Simulation summary

1. monoclinic CaLaPBr2 [P2_1/m], spin-restricted: r2SCAN+rVV10 atomic volume 30.5 Å^3/atom
2. cubic Fe2TiGa [Fm-3m], compare: mixture: RPBE against the same mixture RPBE reaction energy for formation from the competing phases -7 meV atom⁻¹
3. monoclinic LiV2CrH6 [C2/m]: r²SCAN ΔH_f -0.17 eV atom⁻¹
4. orthorhombic Cs10Cu9Br6Cl14 [Imm2]: r²SCAN ρ 3.89 g/cm³, energy above the convex hull of competing phases 19 meV atom⁻¹, cohesion energy 3.15 eV atom⁻¹, D(E_F) 0.30 per eV per atom
5. orthorhombic Li5TiP3 [Imm2]: G₀W₀@r2SCAN, before the exciton theoretical QP gap E_g (G₀W₀, no e–h interaction) 2.18 eV
6. cubic Co3PtN [Pm-3m]: r²SCAN maximum local magnetic moment 1.70 μ_B, saturation magnetisation μ_0M_s 1.20 T, magnitude of the spin polarisation of the Fermi-level density of states 84 %, E(lowest non-FM order) − E(FM) 81 meV per magnetic atom
7. LuBiSe3 [Fddd]: r2SCAN+rVV10 atomic volume 29.3 Å^3/atom
8. tetragonal TlCd2GaTe4 [I-42m]: r²SCAN magnetic moment 0.00 μB per atom
9. triclinic Sc5Hf5Co2Ni7 [P1]: r²SCAN magnetic moment 0.07 μB per atom
10. hexagonal Ti3Ni3BP2 [P-62m]: r²SCAN bulk modulus B_0 211 GPa
11. Cd2BP5 [I-4]: PBE ρ 4.25 g/cm³, energy above the convex hull of competing phases 166 meV atom⁻¹, cohesion energy 3.20 eV atom⁻¹
12. rhombohedral BeSiF6 [R-3]: HSE06 theoretical E_g (direct) 10.93 eV, ρ 3.31 g/cm³, energy above the convex hull of competing phases 155 meV atom⁻¹
13. rhombohedral BaSrPI [R-3m], gap: G0W0, wavelength: 450, thickness: 500: r2SCAN with independent particles and G0W0's gap, at long wavelengths independent-particle refractive index in the long-wavelength limit 2.23, Δn(ω→0) in the IPA 0.000
14. orthorhombic TcP3 [Pnma]: r²SCAN ρ 5.14 g/cm³, energy above the convex hull of competing phases -3 meV atom⁻¹, cohesion energy 4.63 eV atom⁻¹
15. KRa2Nb3O10 [Cmc21]: HSE06 theoretical band-gap energy 4.14 eV
16. β-Rh2As, compare: structure: RPBE V_RPBE 14.93 Å^3/atom, formation energy computed using the RPBE functional -0.338 eV atom⁻¹
17. LiLuBr2Cl2 [P2/c], gap: HSE06, wavelength: 589, thickness: 500: r2SCAN+rVV10 theoretical E_P at the smallest direct gap 0.08 eV
18. cubic KNiH3 [Pm-3m]: r2SCAN linear response, Monte Carlo AFM transition temperature T_N from linear-response J_ij 724 K
19. Na2S [P63/mmc]: HSE06 ΔH_f -1.07 eV atom⁻¹; vs experiment: Na2S (Fm-3m): formation enthalpy -92.4 kcal/mol (298 K)
20. tetragonal Na4NiOF4 [P4/nmm]: r2SCAN+U magnetic moment 0.00 μB per atom
21. PbBiO2Br [P4/mmm]: r2SCAN+rVV10 atomic volume 20.2 Å^3/atom
22. cubic FeSeS [P2_13]: r²SCAN G 123.5 GPa, Young's modulus 285 GPa
23. monoclinic TlHg3O2F3 [Cm]: r2SCAN+rVV10 ΔH_f -1.17 eV atom⁻¹
24. monoclinic CsNiO2 [C2/m]: r²SCAN (remark: the magnetic order is undecided) magnetic moment 0.00 μB per atom